[DFT-PBEsol] SiO₂(101) (α-cristobalite, 4.9 single silanols/nm²), band of the symmetric Si-Cl stretch of Cl bonded to Si (one mode per cell) at the reacting site after the step O-SiMe3* + SiCl4 → O-SiCl3* + SiMe3Cl (earlier: SiMe3(NMe2) binds at O-H and loses NMe2 as HNMe2), cell area 1.6 nm² (remark: not checked against measurements; the product may have lower forms; less sure, as it couples to atoms that were held): IR intensity per cell with the field normal to the surface = 20 km/mol
[r2SCAN-D4/SMD//B3LYP-D4] HF-mediated Ga–As bond scission in the GaAs model cluster Ga(OH)₂(H₂O)-AsH₂ in water, 4 additional explicit waters, etchant concentration 1 mol/L, direct mechanism with no adduct formation, alternative to the lowest-energy path located (remark: this method missed its lab check; the metal has fewer neighbors than in many solids, so may react far more easily than its film; the metal may hold too few waters; ωB97M-V's barriers on metals are below measured ones): activation free energy at 25 °C (largest rise from the reactants or any earlier minimum) = 78.7 kJ/mol
[r2SCAN+rVV10 on rev-vdW-DF2 geometries] clean monoclinic ZrO₂(001), ordered monolayer of the alcohol C8H18O (R-OH → RO* + H*, R = octyl, H* on a surface anion), surface density 2.48 molecules per nm², 2 in each cell (remark: not checked against measurements; the surface may rebuild to a lower form): energy of reaction per attached molecule starting from the unfunctionalised substrate and the gas (negative if downhill) = -2.76 eV
[transition-state theory on HSE06//r2SCAN+rVV10 with r2SCAN+rVV10's prefactor] adsorbed Na monomer on fully H-capped Si(111) (one H per topmost Si) (remark: the same calculation in r2SCAN+rVV10 missed its lab check on barriers; the program warned about an electronic state): surface-diffusion hop rate per path, lowest-barrier direction, 25 °C = 3.8e+09 s⁻¹, surface-diffusion hop rate per path, lowest-barrier direction, 100 °C = 1.4e+10 s⁻¹, surface-diffusion hop rate per path, lowest-barrier direction, 250 °C = 6.5e+10 s⁻¹
[r2SCAN+rVV10//rev-vdW-DF2] CH₃CHCH_ads → CH₂CHCH_ads + H_ads on aluminum-terminated NiAl(100) (remark: not checked against measurements): surface reaction energy ΔE, each adsorbate in its own cell = -0.41 eV
[ωB97M-V/SMD//B3LYP-D4] Si–Si bond oxidation by H₂O₂ in the presence of HCl in water (Si(SiH₃)₃-SiH₃ cluster model of Si), one-step oxidation mechanism, with 3 additional explicit waters, etchant as a preformed complex at 1 M (remark: this method missed its lab check): electronic energy ΔE of the prereaction complex referenced to the free reactants = -28.2 kJ/mol, electronic energy of the transition state relative to the separated reactants (2 Si-O bonds form, Si-Si breaks, O-O breaks and 2 H transfers) = 73.8 kJ/mol, relative electronic energy of the product complex (separated reactants set to zero) = -506.6 kJ/mol
[DFT-r2SCAN] TiC (Fm-3m), Pd migration by the vacancy mechanism, on C's site, paired with a vacancy of C: q_Bader(Pd) at the transition state = -0.78 e, local magnetic moment on Pd in the transition state = 0 μB, transition-state relaxation volume = 19.7 Å3, d_min(Pd-C) at the TS = 2.15 Å, d_min(Pd-Ti) at the TS = 2.35 Å
[transition-state theory on rev-vdW-DF2//r2SCAN+rVV10] hydroxylated ZnO (wurtzite) (0001), 5.6 bridging OH/nm^2, reaction O-InMe(dmp)* + H2O → O-In(OH)(dmp)* + CH4 (co-reactant's ligand exchange; following O-H* + InMe2(dmp) → O-InMe(dmp)* + CH4; the grafted In is bonded to one O and one OH of the surface; dmp = 3-dimethylaminopropyl), 1.08 nm² surface cell (remark: r2SCAN+rVV10 missed its lab check on barriers; a higher saddle may lie on the way; other bonds change too; the polar slab has an unscreened field; the reference surface relaxed to a lower form): log10(rate/s⁻¹) per free site from the gas at 1 Torr, 200 °C = -3.0, log10(rate/s⁻¹) per free site from the gas at 1 Torr, 300 °C = -2.1, log10(rate/s⁻¹) per free site from the gas at 1 Torr, 400 °C = -1.5, log10[k(100 °C)/s⁻¹], starting from the adsorbed state = -4.7, log10[k(200 °C)/s⁻¹], starting from the adsorbed state = -0.8, log10[k(300 °C)/s⁻¹], starting from the adsorbed state = 1.8
[DFT-PBEsol] Al2La (Fd-3m), interstitial C next to a vacancy of Al (remark: not checked against measurements; probably only metastable against splitting into two defects): formation energy above that of the most favorable C site, at the Al-rich extreme where the formation energy of a native defect falls to zero = 2.12 eV, formation energy above that of the most favorable C site, at the La-rich extreme where the formation energy of a native defect falls to zero = 0.92 eV, formation energy relative to the most stable C site, at the midpoint of the chemical potential range = 1.52 eV
[r2SCAN + harmonic transition-state theory] SiO2 on Si0.75Ge0.25(001) strained to Si, Si dangling bond (backed by two Si and one Ge, a model of the Pb1 centre) near the interface, 1.0 Å into the Si0.75Ge0.25 from interface 1, total charge 0, reaction: Si-H + HCl → Si-Cl + H2 (remark: one path at one site in one model; only H's modes are counted; no tunnelling; not checked against measurements): hydrogen-to-deuterium isotope effect on the forward reaction rate at 125 °C = 1.8, hydrogen-to-deuterium isotope effect on the forward reaction rate at 400 °C = 1.6, factor by which the reverse reaction is faster with hydrogen than with deuterium at 125 °C = 1.9, factor by which the reverse reaction is faster with hydrogen than with deuterium at 400 °C = 1.8
[harmonic transition-state theory on rev-vdW-DF2] Ir(acac)(CO)₂* → Ir(CO)₂* + acac* on Ir(111) with 11.2 Al per nm² preadsorbed, 1.61 nm² cell, acac: acetylacetonate (remark: this method missed its lab check on clean surfaces' barriers; the surface itself rearranges; the layer rearranges into a higher form than its reference, and a lower one may exist; the search may have missed a lower arrangement of the layer; no saddle was found on the path; may be too fast, as any rise to the separated fragments isn't counted): log10 of the reaction probability per incident gas molecule at 300 °C = 0.0
[rev-vdW-DF2] bare RuO2(110), ordered monolayer of the sulfonic acid C6H6O3S (R-SO3H → RSO3* + H*, R = phenyl, H* on a surface anion), 3.4 molecules per nm², 2 per cell (remark: not checked against measurements; r2SCAN+rVV10's magnetism here may be an artefact): work function Φ of the uncoated substrate = 5.68 eV
[r2SCAN-D4//ωB97X-D3(BJ) (ωB97X-V for some structures)] the product complex of the gas-phase ligand exchange WH2(O)F2 + AlH3 → WH3(O)F + AlH2F, singlet (remark: not checked against measurements): H(298 K) − ΣH(free reactants, 298 K) = -235.3 kJ/mol
[DFT-r2SCAN] amorphous InGaZnO_x (In/Ga/Zn molar ratio 1/4/1), O atom (bonded to 3 Ga at 1.87 to 1.98 Å), quenched sample no. 4, free of defects (remark: such values missed their lab check; a learned potential made the glass): ¹⁷O quadrupolar coupling constant C_Q = 5.87 MHz, EFG asymmetry parameter η = 0.42
[RPBE] ZnS (F4̄3m), tensile loading in the [111] direction, uniaxial stress state: Cauchy stress at 12.5% tensile strain = 8.47 GPa, Cauchy stress at 15% tensile strain = 6.68 GPa
[DFT-r2SCAN] ordered Hf₀.₅Zr₀.₅O₂ (Pc), nearest-neighbor Hᵢ–Y_Zr pair, spin state with total moment 1 μB for defect charge +1 and 0 μB for defect charge 0, metastable form of the defect at charge 0 (remark: the same atoms are lower as another defect; one charge would lose its carrier to a band; such values missed their lab check): ħω_eff, charge state q = +1, along the +1/0 configuration coordinate = 22 meV, reorganization energy in charge state 0, from the optimized geometry of charge state +1 = 0.96 eV, Huang–Rhys S of the final charge state 0 after a vertical transition at the geometry of charge state +1 = 26, ħω_eff, charge state q = 0, along the +1/0 configuration coordinate = 31 meV, full width at half maximum of the emission band at 0 K for electron capture at charge +1 = 0.54 eV
[ωB97M-V/SMD//B3LYP-D4] the aqueous cleavage of the Ge-O bond of Ge(OH)-OGeOH (a cluster model of GeO) by H3PO4, 3 further explicit waters, etchant at 1 mol/L, associative path (remark: this method missed its lab check; no saddle was found, so a constrained structure stands in for it): ΔG of TS1 for Ge-O bond formation at 25 °C with respect to the separate reactants = 17.0 kJ/mol, Gibbs energy of the third transition state relative to the separated reactants (Ge-O forms and Ge-O breaks, 25 °C) = -3.6 kJ/mol
[DFT-r2SCAN] non-crystalline Ga₂O₃, O atom (bonded to 3 Ga; 3.74 Å from the defect) at an O vacancy (charge 0; the missing O was bonded to 3 Ga; nearest metals Ga at 1.6 Å, Ga at 1.8 Å, Ga at 2.1 Å, Ga at 3.1 Å and Ga at 3.3 Å) (remark: not checked against measurements; a learned potential made the glass; with the core hole its sign may differ): initial-state chemical shift of the O 1s binding energy from its mean in the defect-free film = 0.14 eV, O 1s binding energy shift in the initial-state approximation, relative to the same atom without the defect = -0.03 eV
[DFT-PBEsol] O diffusion along the Cu(111)/Al-terminated α-Al₂O₃(0001) coincidence interface, 13:4 lattice match, 13.9° rotation, strains of -4.2% and -4.2% in Al₂O₃ (remark: the same calculation in r2SCAN missed its lab check; an idealized interface; the cell's two interfaces act on each other across the thin layer): energy of the segregated solute minus that at its most stable site in bulk Cu = -2.57 eV
[PBEsol ΔSCF on r2SCAN+rVV10 geometries] bare Co(0001), surface Co atom (bonded to 9 Co, and to Cl of the adsorbate; level with the adsorbate-free surface's top heavy atom; one of 8 alike) beside reacted InCl3 (split into In (on Co) and 3 × Cl (on Co)), coverage 1.19 per nm² (remark: its lab check passed, but had no case like this; its calibration, in a metal, may not carry over; other products may be lower; about the mean of a spin-split line): Co 2p3/2 core-level binding energy (CLBE, Fermi-level reference, aligned to one measured peak) = 778.13 eV
[HSE06 ΔSCF on r2SCAN+rVV10 geometries] bare β-Si3N4(0001), O atom (bonded to C, and to Si of the surface) of intact adsorbed HCOOH, coverage 0.67 per nm² (remark: not checked against measurements; the surface is metastable, as it has a lower form; at best metastable, as a reacted form is lower): ΔBE(O 1s) vs. O bonded to C in HCOOH(g) = -1.45 eV
[RPBE on r2SCAN geometries] TaC (Fm3̄m), diffusion of interstitial iridium (remark: not checked against measurements): migration energy for three-dimensional diffusion = 1.85 eV, solution energy at the highest saddle point, relative to bulk Ir = 10.72 eV, energy of the true interstitial relative to the lowest-energy configuration, in which it occupies a host site = 0.35 eV, direct interstitial hopping barrier (no intermediate substitutional configuration) = 1.50 eV
[LAK on r2SCAN geometries] amorphous In-Ga-Zn oxide (In:Ga:Zn = 2:1:3), Zn atom (bonded to 4 O; 3.04 Å from the defect) at interstitial H (charge +1; as a hydroxyl; nearest metals Ga at 2.2 Å, Zn at 2.4 Å, Zn at 2.6 Å, Ga at 2.9 Å and In at 2.9 Å) (remark: such values missed their lab check; a learned potential made the glass): ⁶⁷Zn NQCC (C_Q) = -18.6 MHz
[r2SCAN+rVV10//rev-vdW-DF2] SiH₂Cl₂ adsorbed on the mixed cobalt/silicon-terminated (100) face of CoSi already covered with 3.4 CO species per square nanometer, surface cell area 1.17 nm² (remark: the same calculation in rev-vdW-DF2 missed its lab check on clean surfaces; the slab's lower magnetic state isn't used): energy of adsorption (negative = exothermic) = -1.98 eV